Simulation summary

crystal; symmetry; case; method; remark; result
Ti3CN2; I4/mmm; neutral nitrogen vacancy defect, simulation box of 30 atoms; PBEsol; -; DOS within ~0.4 eV of E_F 0.327 states/eV per atom
BiSbSeTe2; R3m; sheet, 3 layers; revPBE+D3(BJ); doubtful; ionisation energy 4.83 eV
α-silver gallium oxide; -; (11-20) face, 9.0 Å thick; r2SCAN; -; surface energy per unit area 1.11 J m⁻²
ordered In0.5Al0.5As0.5Sb0.5; R3m; (11-20) face, 4.3 Å thick; LDA; doubtful: it includes the strain energy of another functional's geometry; surface energy per unit area 0.49 J m⁻²